DFT results

1. elementary step MoOCl$_4$* + B* → MoOCl$_3$* + BCl* on Mo(321): harmonic transition-state theory on r²SCAN+rVV10//rev-vdW-DF2 (remark: the same calculation in rev-vdW-DF2 missed its lab check on barriers; a much lower path may exist; only an estimate, as no saddle converged; further bonds break past the saddle) log10 of the forward rate constant in s⁻¹ (200 °C, per site at unit coverages) -6.8, log10 of the forward rate constant in s⁻¹ (300 °C, per site at unit coverages) -3.4, log10 of the forward rate constant in s⁻¹ (400 °C, per site at unit coverages) -1.0, log10 of the backward rate constant in s⁻¹ (300 °C, per site at unit coverages) -11.7
2. H-transfer step from adsorbed CHCHCCH to the Ru(10$\bar{1}$5) surface, CHCHCCH* → CHCCHC* + H*: harmonic transition-state theory on RPBE//rev-vdW-DF2 log10 of the forward rate constant in s⁻¹ (200 °C) 10.7, log10 of the forward rate constant in s⁻¹ (300 °C) 11.1, log10 of the forward rate constant in s⁻¹ (400 °C) 11.5, log10 of the backward rate constant in s⁻¹ (300 °C, per site at unit coverages) 8.4
3. the reaction Rh(acac)3* → Rh(CH3C(O)CHC(CH2)O)(acac)2* + H* on Rh(111) precovered with 23.5 B per nm², 1.57 nm² cell, acac: acetylacetonate: harmonic transition-state theory on RPBE//rev-vdW-DF2 (remark: the surface itself rearranges; the layer has a lower arrangement that the search missed; the search may have missed a lower arrangement of the layer; the reactant is unbound in this method, so this means little) log10 of the forward rate constant in s⁻¹ (200 °C) -0.3, log10 of the forward rate constant in s⁻¹ (300 °C) 1.9, log10 of the forward rate constant in s⁻¹ (400 °C) 3.5
4. the reaction N2* → 2 N* on Ir(111) precovered with 13.6 F per nm², 1.03 nm² cell: harmonic transition-state theory on optB88-vdW//rev-vdW-DF2 (remark: the same calculation in rev-vdW-DF2 missed its lab check on clean surfaces' barriers; the barrier may be too high, as the path starts above the reactants' lowest state) log10 of the forward rate constant in s⁻¹ (200 °C) -27.0, log10 of the forward rate constant in s⁻¹ (300 °C) -20.1, log10 of the forward rate constant in s⁻¹ (400 °C) -15.3, log10 of the backward rate constant in s⁻¹ (300 °C, per site at unit coverages) 5.6, log10 of the reaction probability per collision from the gas (300 °C, if the layer doesn't block it) -27.5
5. the reaction CH3NH* → CH3* + NH* on Co/Si-terminated CoSi(100): harmonic transition-state theory on RPBE//rev-vdW-DF2 log10 of the forward rate constant in s⁻¹ (200 °C) -6.3, log10 of the forward rate constant in s⁻¹ (300 °C) -2.8, log10 of the forward rate constant in s⁻¹ (400 °C) -0.4, log10 of the backward rate constant in s⁻¹ (300 °C, per site at unit coverages) -0.8
6. *SiH$_2$OCH(CH$_3$)$_2$ → *SiHOCH(CH$_3$)$_2$ + *H on C54-TiSi$_2$(111) (Si-terminated): harmonic transition-state theory on optB88-vdW//rev-vdW-DF2 (remark: the same calculation in rev-vdW-DF2 missed its lab check on barriers) log10 of the forward rate constant in s⁻¹ (200 °C) 8.3, log10 of the forward rate constant in s⁻¹ (300 °C) 9.1, log10 of the forward rate constant in s⁻¹ (400 °C) 9.7, log10 of the backward rate constant in s⁻¹ (300 °C, per site at unit coverages) 8.5